Simulation summary

Q: What does HSE12 give for AgBC₄N₄ in P4̄3m (-1.6% biaxial strain in the (001) plane)?
A: The computed minimum direct energy gap is 6.636 eV and the median optical transition energy is 10.35 eV.

Task: estimate the DFT-PBEsol result for BeHgZn₃Te₅ in Imm2.
Answer: computed minimum direct energy gap 0.911 eV

Q: What does DFT-HSE06 give for NaLiTiTeO₆ in R3?
A: The computed minimum direct energy gap is 4.795 eV and the median optical transition energy is 10.14 eV.

Q: What does DFT-r2SCAN give for Fr2AsOF5 in I4mm (at 6 GPa)?
A: The computed minimum direct energy gap is 4.040 eV.